r2SCAN+rVV10 gives an R-type MoSe2 homobilayer with AbA BcB stacking (ε_biaxial = +4%, registry given bottom first, anions in caps) (remark: not checked against measurements) an electron transfer from the lower layer to the upper of 2.00 ×10¹² cm⁻².
r2SCAN+rVV10 gives an R-type WS2 homobilayer with AbA BcB stacking (out-of-plane pressure of 8 GPa, stacking labeled bottom to top, anions in uppercase) (remark: not checked against measurements) an electron transfer from the lower layer to the upper of 5.52 ×10¹² cm⁻².
r2SCAN+rVV10 predicts that an R-type WSe2 homobilayer with AbA BcB stacking (ε_biaxial = +4%, registry given bottom first, anions in caps) (remark: not checked against measurements) has an electron transfer from the lower layer to the upper of 1.90 ×10¹² cm⁻².